DFT results

| crystal | symmetry | system | functional | result |
|---|---|---|---|---|
| ScTi14Re5OsB18 | Amm2, No. 38 | partner: Cu(111) | r²SCAN | work of adhesion Wad on Cu(111) (r2SCAN) 3.62 J/m2; r2SCAN wetting ratio with Cu(111) 1.15 |
| Ti3OsB4 | Pmmm, No. 47 | partner: Cu(111) | r²SCAN | work of adhesion Wad on Cu(111) (r2SCAN) 3.50 J/m2 |
| Ti9Re7Ni2 | Cmmm, No. 65 | partner: Cu(111) | r²SCAN | work of adhesion Wad on Cu(111) (r2SCAN) 3.63 J/m2; r2SCAN wetting ratio with Cu(111) 1.16 |
| NbP | P-6m2, No. 187 | partner: Cu(111) | r²SCAN | work of adhesion Wad on Cu(111) (r2SCAN) 2.60 J/m2; r2SCAN wetting ratio with Cu(111) 0.83 |